Simulation summary

gaseous Ba(OH)2 was studied in PBE0-D3(BJ), where its Ba-L bond length (L bound through O) equals 2.255 Å, its intrinsic atomic orbital partial charge on the central barium equals 1.96 e and its Bader partial charge on the Ba centre equals 1.61 e.
Within optB88-vdW//rev-vdW-DF2, the reaction CH2NC* → CH2* + CN* on Al/Ir-terminated IrAl(110) (remark: not checked against measurements) is found to have a ΔE_rxn (species adsorbed separately) of 0.07 eV.
MoOCl4(ads) → MoCl4(ads) + O(ads) on Mo(110) at a H precoverage of 10.7 nm⁻² (slab area 1.12 × 10⁻¹⁴ cm² per cell) was studied in r2SCAN+rVV10//rev-vdW-DF2 (remark: the same calculation in rev-vdW-DF2 missed its lab check on clean surfaces' barriers; an adsorbed state may be short-lived; it may split as it lands; the layer rearranges into a higher form than its reference, and a lower one may exist; no saddle, as the path falls straight to the products), where its energy of the highest point on the proposed path relative to the adsorbed reactant equals 0.07 eV.
polar orthorhombic (Pca21) HfO2 (film orientation (101), -1% biaxial strain, lowest unconstrained path located for switching 32 formula units) was studied in PBEsol (remark: not checked against measurements), where its polarization reversal barrier equals 56.0 meV per formula unit.